We ran PET-OMAD-S (machine-learned potential) on Zn substituting for Al in LaNiAl (space group P21/c) (1 in 8) and found that its substitutional energy is 0.46 eV.
When substitutional O on the N site (O_N) in Mn₈N (space group Fm3̄m) (1/4 substitution) is calculated with PBEsol (remark: doubtful), the substitutional energy is -0.40 eV.
We ran r2SCAN on substitutional Al on the Si site (Al_Si) (site 3 of 5) in Sn₆GeSi₅ (space group Pm) (1/10 substitution) and found that its substitutional energy is -0.06 eV.
When substitutional Fe on the Rh site (Fe_Rh) in Rh₄CaP₃ (space group P4/mmm) (1/16 substitution) is calculated with AM05 (remark: doubtful: it includes the strain energy of another functional's geometry), the substitutional energy is 0.40 eV.
We ran PBEsol on substitutional Pb on the Ge site (Pb_Ge) (site 2 of 2) in ZnBeGe₂N₄ (space group I4̄) (1/10 substitution) and found that its substitutional energy is 3.18 eV.
When substitutional Y on the Ba site (Y_Ba) in SnAu₃Ba₂Sb₄ (space group C222) (1/6 substitution) is calculated with HSE06, the substitutional energy is 0.78 eV.
We ran r²SCAN+rVV10 on substitutional Ge on the C site (Ge_C) in aluminium tetraoxycarbide (space group Cmc2₁) (1/6 substitution) and found that its substitutional energy is 2.96 eV.
When substitutional In on the Ag site (In_Ag) in Ag₄La₃Ba (space group P4/mmm) (1/16 substitution) is calculated with r2SCAN, the substitutional energy is -0.82 eV.
We ran r²SCAN+rVV10 on substitutional Mn on the Ta site (Mn_Ta) (next to 8 Nb) in Nb₅Ta₄ (space group P3̄m1) (1/16 substitution) (remark: doubtful: it includes the strain energy of another functional's geometry) and found that its substitutional energy is 0.51 eV.
We ran r²SCAN+SOC on substitutional Hf on the Ti site (Hf_Ti) in GaZn₂Ir₄Ti (space group P4/mmm) (1/4 substitution) (remark: doubtful: it includes the strain energy of another functional's geometry) and found that its substitutional energy is 0.01 eV.
We ran rVV10 on substitutional Br on the Cl site (Br_Cl) (site 2 of 2) in HgTi₂Cl₄ (space group P1̄) (1/16 substitution) and found that its substitutional energy is 0.52 eV.
When substitutional Mg on the Ti site (Mg_Ti) in RhTiAs (space group P31m) (1/9 substitution) is calculated with r²SCAN+rVV10 (remark: doubtful: it includes the strain energy of another functional's geometry), the substitutional energy is 1.12 eV.
We ran SOGGA on Cu substituting for Ni (4-fold site) in CaLa2Ni4Ga2 (space group C2/m) (1 in 12) (remark: doubtful: it includes the strain energy of another functional's geometry) and found that its substitutional energy is 0.30 eV.
We ran SevenNet-0 (machine-learned potential) on substitutional Ir on the Ti site (Ir_Ti) in corundum-type dititanium trioxide (space group R3̄c) (1/16 substitution) and found that its substitutional energy is 5.53 eV.
When substitutional Y on the Ta site (Y_Ta) (site 1 of 2) in MoWTa₂S₈ (space group P3m1) (1/6 substitution) is calculated with HSE06 (remark: doubtful: it includes the strain energy of another functional's geometry), the substitutional energy is 0.73 eV.
When substitutional Ge on the Sn site (Ge_Sn) in SnAg₂La (space group P6₃/mmc) (1/8 substitution) is calculated with HSE06, the substitutional energy is 0.61 eV.
When Bi substituting for Mo (site 3 of 3) in WMo3S2Te6 (space group Pm) (1 in 6) is calculated with MACE-MPA-0 (machine-learned potential) (remark: doubtful: it includes the strain energy of another functional's geometry), the substitutional energy is 1.74 eV.
When substitutional Ga on the In site (Ga_In) (site 2 of 3) in In₅Se₆ (space group C2/m) (1/15 substitution) is calculated with r²SCAN+D3(BJ)-ATM, the substitutional energy is 0.47 eV.
We ran PBEsol on Cu substituting for Co in BaCo2P4 (space group I4/mmm) (1 in 8) and found that its substitutional energy is 0.83 eV.
We ran HSE06 on substitutional Al on the In site (Al_In) (next to 2 As and 2 P) in Ga₅In₂P₆As (space group P1) (1/4 substitution) and found that its substitutional energy is -0.85 eV.
We ran SCAN+rVV10 on substitutional Fe on the In site (Fe_In) (site 2 of 2) in In₃Y₉N₂ (space group P3̄m1) (1/6 substitution) (remark: doubtful: it includes the strain energy of another functional's geometry) and found that its substitutional energy is 2.56 eV.
We ran PET-OMAD-S (machine-learned potential) on substitutional W on the Zr site (W_Zr) in C15 Cr₂Zr (space group Fd3̄m) (1/8 substitution) and found that its substitutional energy is 0.36 eV.
We ran r2SCAN on As substituting for Se (site 1 of 5) in TaW3Se5Te3 (space group P3m1) (1 in 15) (remark: doubtful: it includes the strain energy of another functional's geometry) and found that its substitutional energy is 1.42 eV.
We ran HSE06 on substitutional Al on the In site (Al_In) (8-fold site) in In₃Ir (space group P4₂/mnm) (1/24 substitution) and found that its substitutional energy is -0.34 eV.